Task: estimate the r2SCAN meta-GGA result for rhombohedral Ga4Al3P7 (space group R3m).
Answer: electron effective mass 0.38 m₀

Task: estimate the mTASK result for monoclinic Na2MgZrSe4 (space group P2/m) (remark: doubtful).
Answer: electron effective mass 0.60 m₀

Q: What does HLE16 give for tetragonal LiMg2NTe (space group P4/mmm)?
A: The electron effective mass is 0.17 m₀.

Q: What does r2SCAN meta-GGA give for tetragonal BaMg3Te4 (space group P4/mmm)?
A: The electron effective mass is 0.22 m₀.

Q: What does DFT (PBEsol) give for triclinic CaMg3Ta2N6 (space group P1)?
A: The electron effective mass is 1.21 m₀.

Task: estimate the r2SCAN meta-GGA result for hexagonal AgF2H (space group P63/mmc).
Answer: electron effective mass 0.57 m₀

Q: What does TASK give for tetragonal Rb2Sr2AsSb (space group P4mm) (remark: doubtful)?
A: The electron effective mass is 0.32 m₀.

Task: estimate the optB88-vdW result for monoclinic Sr4CdPbP2As2 (space group Pm) (remark: doubtful).
Answer: electron effective mass 0.25 m₀

Task: estimate the r2SCAN+D3(BJ)-ATM result for hexagonal La2LuScO6 (space group P-6m2).
Answer: electron effective mass 0.54 m₀

Q: What does DFT (PBEsol) give for tetragonal AgInTe2 (space group I-42m)?
A: The electron effective mass is 0.17 m₀.

Task: estimate the r2SCAN meta-GGA result for monoclinic InPS2Se2 (space group C2).
Answer: electron effective mass 0.87 m₀

Task: estimate the r2SCAN meta-GGA result for rhombohedral NaGeP (space group R3m).
Answer: electron effective mass 0.29 m₀